DyMgPd intermetallic (P6̄2m, #189) by r²SCAN (remark: 4f levels left out) → calculated Eg 0.00 eV
ordered Hg₀.₂₅Cd₀.₇₅S (P4̄3m, #215) by r²SCAN+rVV10 → calculated Eg 1.03 eV
CaAg₅Al₇ intermetallic (Imm2, #44) by r²SCAN → calculated Eg 0.00 eV
potassium ditellurite (P2₁/c, #14) by HSE06 → calculated Eg 4.63 eV
LuScO3 (P63cm) by HSE06 → calculated Eg 4.71 eV
Bi₂WO₄(TeO₃)₂ (C2/c, #15) by HSE06+D3 → calculated Eg 3.97 eV
thorium bismuth phosphide (Th₂BiP) (R3̄m, #166) by r²SCAN → calculated Eg 0.00 eV
LN-type zinc metastannate by HSE06 → calculated Eg 3.20 eV; vs lab value: band gap = 3.4 eV